First-principles data

crystal & symmetry & case & method & remark & result \\
\hline
wurtzite zinc(II) oxide & P6$_{3}$mc & P atom occupying a Zn lattice site, in the q = +3 charge state & DFT-HSE06 & - & nearest-neighbor P–O distance (4 O atoms) 1.56 Å; radial force constant k$_{r}$ between P and each of its 4 nearest O neighbours 25.9 eV/Å² \\
α-quartz SiO2(10-10) with 7.6 vicinal silanols per nm² & - & etch step (*O)3Si(OH) + HF(g) + HF(g) → (*O)3SiF + HF(g) + H2O(g) (HF replacing OH, with a second HF as the proton's relay), lateral cell size: 1.31 nm² & rev-vdW-DF2//r2SCAN+rVV10 & not checked against measurements & E$_{coads}$ (both molecules before reaction, negative when bound) -1.10 eV; E(separated products) − E(separated reactants) 0.08 eV; ΔE (separated reactants → adsorbed products) -0.90 eV; total desorption energy of the two gaseous products 0.98 eV \\
ZnTe & F-43m & interstitial Si & r2SCAN+rVV10 with HSE06 band edges & a lower state may be missing; such peaks were too low in GaN & peak emission energy E$_{em}$ for hole capture at charge +1 (if radiative) 0.86 eV \\
wurtzite-structure GaN containing 33.3 at.% zinc and 16.7 at.% tantalum relative to total cations & - & single-domain, fully relaxed Ga$_{24}$Zn$_{16}$Ta$_{8}$N$_{48}$ supercell, one special quasi-random structure & DFT-r2SCAN & the same calculation in r2SCAN+rVV10 missed its lab check & piezoelectric strain constant d$_{33}$ 7.1 pm/V; piezoelectric strain constant d$_{31}$ -2.7 pm/V; piezoelectric strain constant d$_{15}$ -2.2 pm/V; effective d33,f of a film clamped by its substrate, along c 4.95 pm/V \\
e + CF$_{3}$CF=CHF → F + CHFCFCF$_{2}$+ + 2e (dissociative ionization, gas phase) & - & parent molecule: (Z)-1,2,3,3,3-pentafluoropropene & B2GP-PLYP-D3(BJ)//ωB97X-D3(BJ) & this method's mean absolute error is over its lab check's limit & thermochemical threshold at 0 K 12.86 eV \\
gaseous La(OMe) & - & name: methoxolanthanum & r2SCAN-D4//ωB97X-D3(BJ) & - & singlet–triplet electronic energy gap (E$_{T}$ − E$_{S}$) 0.08 eV \\
reaction cyclo[C(CH3)N(CH3)SiN(CH3)]* → SiN(C(CH3)(NCH3))(CH3)* on Ru(10-11) & - & - & rev-vdW-DF2 & - & d$_{TS}$(Si-N), breaking bond 2.24 Å; abs(ν$_{imag}$) at the TS, rigid slab 280 cm-1; net Bader charge on the adsorbate in the activated complex -0.03 e; ΔE$_{ZPE}$‡ for the forward reaction -0.03 eV \\
stack of α-In2Se3-type In2S3 (fourfold side up), α-In2Se3-type In2S3 (fourfold side down) and α-In2Se3-type In2S3 (fourfold side down) (bottom to top) in AcBbA BcCaB CaAbC stacking & - & stacking sequence read from the bottom up, capital letters denote anions & rev-vdW-DF2 & not checked against measurements; rough, as the gap is nearly or fully closed & absolute VBM position (referenced to the vacuum above) -7.190 eV; E$_{CBM}$ w.r.t. the vacuum above the top surface -7.237 eV \\
t-ZrO$_{2}$:Co (P42/nmc) with 3.12% Co on the cation sublattice and 1.56% charge-compensating V_O on the O sublattice & - & 0 GPa, Zr$_{31}$CoO$_{63}$ quasirandom supercell, single configuration & DFT-r2SCAN & the same calculation in r2SCAN+rVV10 missed its lab check & relative energy (polar Pca2_1 phase = 0) 20.1 meV per formula unit \\
t-ZrO$_{2}$:Sr (P42/nmc) with 3.12% Sr on the cation sublattice and 1.56% charge-compensating V_O on the O sublattice & - & epitaxially strained to the (001) plane of the polar phase at 0% biaxial strain, in its own lowest-energy orientation, single Zr$_{31}$SrO$_{63}$ SQS & DFT-PBEsol & not checked against measurements; the tetragonal cell has distorted in this method & shortest pseudocubic lattice parameter 5.056 Å; middle pseudocubic lattice parameter 5.105 Å; longest pseudocubic lattice parameter 5.267 Å \\
lone Mo adatom on Cu(100) with Mo substituting for one in four surface-layer atoms & - & - & RPBE & not checked against measurements; the program warned about an electronic state; the added element's arrangement is assumed & surface migration energy by the hopping mechanism, easiest direction 1.099 eV \\
orthorhombic nickel monosilicide & Pnma & unsupported (010) film with a thickness of 0.83 nm, made, 5 ML thick & DFT-r2SCAN & not checked against measurements & energy ΔE above the bulk crystalline phase (T = 0 K) 0.360 eV atom⁻¹; effective surface energy γ$_{eff}$ at 0 K (excess energy per nominal area) 2.02 J/m^2 \\